DFT results

## Co3GaAl2 [P4/mmm]
r2SCAN results
resistivity times mean free path along worst axis: 26.3 ×10⁻¹⁶ Ω m²